Simulation summary

TiGe (Pnma) / r2SCAN meta-GGA / V/N 16.0 Å³/atom
ordered CdTe₀.₂₅S₁.₇₅ (R3), (101̄1)-oriented surface / r2SCAN+rVV10 / surface energy σ 0.43 J/m^2